Simulation summary

1. C10H4F2O2S [No. 62], external pressure of 3 GPa: rVV10 hole mass (harmonic mean over directions) 4.235 m_e
2. H8N2ClF [No. 216]: DFT-PBEsol hole mass (harmonic mean over directions) 1.661 m_e
3. Y2GaAlN4 [No. 12], uniaxially strained by +1% along [010], zero transverse strain: TASK hole mass (harmonic mean over directions) 0.588 m_e
4. sulphuryl chloride (SO2Cl2) [No. 43]: rev-vdW-DF2 (remark: doubtful: it relaxed to a cell whose proportions differ from the given one's by over 8%) hole mass (harmonic mean over directions) 6.082 m_e
5. K4AuCuAsP [No. 8], external pressure of 1 GPa: DFT-PBEsol (remark: doubtful) hole mass (harmonic mean over directions) 1.867 m_e
6. Ca2ZrSnO6 [Pm]: DFT-PBEsol (remark: doubtful) hole mass (harmonic mean over directions) 1.629 m_e
7. Mg2Hg3ZnS6 [No. 156]: AM05 hole mass (harmonic mean over directions) 0.338 m_e
8. Cs2InSb [No. 11], uniaxial [010] strain of -0.5%: DFT-PBEsol (remark: doubtful: the gap is so narrow that the bands may be inverted) hole mass (harmonic mean over directions) 0.862 m_e
9. Hf2MoWO10 [No. 6], under biaxial strain of -0.5% in the (001) plane: DFT-r2SCAN (remark: doubtful) hole mass (harmonic mean over directions) 2.781 m_e
10. C3F3BrN2S3 [No. 11]: HSE06+D3(BJ) (remark: doubtful) hole mass (harmonic mean over directions) 2.585 m_e
11. diindium tritelluride (In2Te3) [No. 109]: DFT-PBEsol hole mass (harmonic mean over directions) 0.305 m_e [expt.: In2Te3 (α, F-43m): hole mass = 1.23 m_e]
12. NiAg2Mn2O6 [No. 146], external pressure of 4 GPa: DFT-r2SCAN (remark: doubtful) hole mass (harmonic mean over directions) 4.806 m_e
13. Na2SiMoN4 [No. 82], under biaxial strain of +1.5% in the (001) plane: DFT-HSE06 (remark: doubtful) hole mass (harmonic mean over directions) 1.665 m_e
14. CCl3F3Si [No. 12]: r²SCAN+SOC (remark: doubtful) hole mass (harmonic mean over directions) 3.330 m_e
15. Li7SbO6 [R3]: mBJ (remark: doubtful) hole mass (harmonic mean over directions) 7.569 m_e
16. cubic perovskite strontium titanium oxide, +3% shear deformation between [001] and [110]: LAK hole mass (harmonic mean over directions) 1.211 m_e, median energy of the optical transitions 6.426 eV, energy relative to the unstrained cell 4.196 meV/atom, shear stress 3.655 GPa
17. CdZn4Se5 [No. 119], constrained to the PbZn4Se5 lattice: optB88-vdW hole mass (harmonic mean over directions) 0.184 m_e
18. AgCN [R3m], -1% biaxial strain in the (11-20) plane: mTASK hole mass (harmonic mean over directions) 1.842 m_e
19. BaPbTi2O6 [No. 25], constrained to the BaPbSn2O6 lattice: TPSS hole mass (harmonic mean over directions) 1.117 m_e
20. thallium bismuth sulfide (TlBiS2) [No. 160]: WC hole mass (harmonic mean over directions) 0.245 m_e
21. Ba3As2Sb [No. 189]: DFT-r2SCAN hole mass (harmonic mean over directions) 0.692 m_e, shear modulus (Hill average) 15.83 GPa, Young's modulus (Hill average) 41.02 GPa, elastic constant C11 55.17 GPa, elastic constant C12 28.36 GPa
22. Li2InScSSe3 [No. 1]: DFT-r2SCAN hole mass (harmonic mean over directions) 1.169 m_e
23. Cs2BaTe2 [No. 72], constrained to the Cs2PbTe2 lattice: DFT-r2SCAN hole mass (harmonic mean over directions) 1.182 m_e
24. Mg3Pb3Se5Te [No. 156]: DFT-PBEsol hole mass (harmonic mean over directions) 0.836 m_e